First-principles data

According to PBEsol on HSE06 geometries, a defect pair of a substitutional boron dopant and an interstitial iron atom in silicon (charge 0, spin 3/2, about C3v symmetry, nucleus: Si with 4 Si at 2.36 to 2.47 Å and 1 Fe at 2.41 Å, 2.41 Å from the atom with the most spin, mean of 3 alike) (remark: the isotropic part lacks core polarization) has a ²⁹Si isotropic hyperfine coupling constant of -1.20 MHz and an axial spin-dipolar term b of the ²⁹Si A-tensor (A∥ = a<sub>iso</sub> + 2b) of -2.45 MHz.

According to DFT-HSE06, a defect pair of silicon on the carbon site and a missing carbon atom in 4H-silicon carbide (4H polytype, charge -1, spin 1/2, on the quasi-cubic site of C and the quasi-cubic site of C, about C1 symmetry, nucleus: Si with 4 Si at 2.17 to 2.22 Å, part of the defect, 3.35 Å from the atom with the most spin) (remark: the isotropic part lacks core polarization) has a ²⁹Si isotropic hyperfine coupling constant of 4.00 MHz and an axial spin-dipolar term b of the ²⁹Si A-tensor (A∥ = a<sub>iso</sub> + 2b) of 0.50 MHz.

According to r2SCAN on HSE06 geometries, Sn on Si's site in Si2N2O (space group Cmc21) (charge -1, spin 1/2, about C1 symmetry, nucleus: Si with 1 O at 1.61 Å and 3 N at 1.66 to 1.75 Å, 3.07 Å from the atom with the most spin) (remark: this charge is never the stable one; the isotropic part lacks core polarization) has a ²⁹Si isotropic hyperfine coupling constant of 5.26 MHz and an axial spin-dipolar term b of the ²⁹Si A-tensor (A∥ = a<sub>iso</sub> + 2b) of -1.44 MHz.

At the PBEsol on HSE06 geometries level, an interstitial hydrogen atom in α-quartz silica (charge 0, spin 1/2, about C2 symmetry, nucleus: Si with 4 O at 1.61 Å, 2.81 Å from the atom with the most spin, mean of 2 alike) (remark: this charge is never the stable one; the isotropic part lacks core polarization) shows a ²⁹Si isotropic hyperfine coupling constant of 1.64 MHz and an axial spin-dipolar term b of the ²⁹Si A-tensor (A∥ = a<sub>iso</sub> + 2b) of -0.69 MHz.

According to DFT-HSE06, a defect pair of carbon replacing nitrogen and carbon replacing silicon in beta-silicon nitride (charge +2, spin 1/2, on the N site with 3 Si at a mean 1.73 Å, about Cs symmetry, nucleus: Si with 4 N at 1.71 to 1.80 Å, 4.1 Å from the atom with the most spin, mean of 2 alike) (remark: the isotropic part lacks core polarization) has a ²⁹Si isotropic hyperfine coupling constant of -10.4 MHz and an axial spin-dipolar term b of the ²⁹Si A-tensor (A∥ = a<sub>iso</sub> + 2b) of -1.29 MHz.